According to PET-OMAD-S (machine-learned potential), Zr4Ru [I4/m] has a stiffness matrix element C44 of 45.13 GPa, a Voigt-Reuss-Hill Poisson ratio ν_VRH of 0.328, a longitudinal wave velocity of the polycrystalline aggregate of 4.492 km/s, a transverse elastic wave velocity in the polycrystal of 2.274 km/s and a Debye temperature derived from elastic moduli of 279.9 K.

According to SevenNet-0+D3(BJ) (machine-learned potential), tetragonal ScSi2TaO8 [I-4m2] has a stiffness matrix element C44 of 89.72 GPa, a Voigt-Reuss-Hill Poisson ratio ν_VRH of 0.308, a longitudinal wave velocity of the polycrystalline aggregate of 8.055 km/s, a transverse elastic wave velocity in the polycrystal of 4.245 km/s and a Debye temperature derived from elastic moduli of 645.6 K.

According to PET-OMat-S (machine-learned potential), tetragonal NiRh4Ir4 [I4/mmm] has a stiffness matrix element C44 of 190.0 GPa, a Voigt-Reuss-Hill Poisson ratio ν_VRH of 0.261, a longitudinal wave velocity of the polycrystalline aggregate of 5.445 km/s, a transverse elastic wave velocity in the polycrystal of 3.098 km/s and a Debye temperature derived from elastic moduli of 426.2 K.

At the PET-OMat-S (machine-learned potential) level, tetragonal Zr8Si [I4/mmm] shows a stiffness matrix element C44 of 48.42 GPa, a Voigt-Reuss-Hill Poisson ratio ν_VRH of 0.345, a longitudinal wave velocity of the polycrystalline aggregate of 4.630 km/s, a transverse elastic wave velocity in the polycrystal of 2.252 km/s and a Debye temperature derived from elastic moduli of 270.0 K.

At the Stillinger-Weber (force field) level, wurtzite CdTe [P63mc] shows a stiffness matrix element C44 of 18.21 GPa, a Voigt-Reuss-Hill Poisson ratio ν_VRH of 0.298, a longitudinal wave velocity of the polycrystalline aggregate of 3.436 km/s, a transverse elastic wave velocity in the polycrystal of 1.844 km/s and a Debye temperature derived from elastic moduli of 189.3 K. Experiment gives CdTe (F-43m) a Poisson's ratio of 0.4 and a Debye temperature of 162 K. Experiment gives CdTe (zincblende, F-43m) a longitudinal speed of sound of 3.4 km/s (300 K) and a transverse speed of sound of 1.7 km/s (300 K).

At the PET-OMat-S (machine-learned potential) level, tetragonal ZnRu2Y3 [P4/mmm] shows a stiffness matrix element C44 of 28.32 GPa, a Voigt-Reuss-Hill Poisson ratio ν_VRH of 0.330, a longitudinal wave velocity of the polycrystalline aggregate of 4.189 km/s, a transverse elastic wave velocity in the polycrystal of 2.110 km/s and a Debye temperature derived from elastic moduli of 255.5 K.

According to rVV10, tetragonal ZnSe [P4/nmm] has a stiffness matrix element C44 of 15.66 GPa and a Voigt-Reuss-Hill Poisson ratio ν_VRH of 0.247. When ZnSe (sphalerite, F-43m) is measured, the Poisson's ratio is 0.28 (CVD material).

According to GAM, tetragonal In2AgAsSe2 [I-4m2] has a stiffness matrix element C44 of 18.89 GPa, a Voigt-Reuss-Hill Poisson ratio ν_VRH of 0.308, a longitudinal wave velocity of the polycrystalline aggregate of 3.361 km/s, a transverse elastic wave velocity in the polycrystal of 1.770 km/s and a Debye temperature derived from elastic moduli of 187.6 K.

According to SevenNet-l3i5 (machine-learned potential), La4CoBi2 [I4/mmm] has a stiffness matrix element C44 of 3.69 GPa, a Voigt-Reuss-Hill Poisson ratio ν_VRH of 0.413, a longitudinal wave velocity of the polycrystalline aggregate of 2.942 km/s, a transverse elastic wave velocity in the polycrystal of 1.133 km/s and a Debye temperature derived from elastic moduli of 118.5 K.

According to PET-OMat-S (machine-learned potential), tetragonal Ga3Co4Ge [P4/mmm] has a stiffness matrix element C44 of 70.37 GPa, a Voigt-Reuss-Hill Poisson ratio ν_VRH of 0.370, a longitudinal wave velocity of the polycrystalline aggregate of 5.011 km/s, a transverse elastic wave velocity in the polycrystal of 2.277 km/s and a Debye temperature derived from elastic moduli of 332.8 K.

At the PET-MAD-S 1.6+D3(BJ) (machine-learned potential) level, rhombohedral ordered Cd0.6Zn0.4S0.4Te0.6 [R3m] shows a stiffness matrix element C44 of 7.26 GPa, a Voigt-Reuss-Hill Poisson ratio ν_VRH of 0.382, a longitudinal wave velocity of the polycrystalline aggregate of 3.482 km/s, a transverse elastic wave velocity in the polycrystal of 1.521 km/s and a Debye temperature derived from elastic moduli of 168.6 K.

At the SevenNet-0 (machine-learned potential) level, tetragonal IrMnBaAs2 [I-4m2] (remark: not the ground state) shows a stiffness matrix element C44 of 17.23 GPa, a Voigt-Reuss-Hill Poisson ratio ν_VRH of 0.330, a longitudinal wave velocity of the polycrystalline aggregate of 3.191 km/s, a transverse elastic wave velocity in the polycrystal of 1.606 km/s and a Debye temperature derived from elastic moduli of 191.7 K.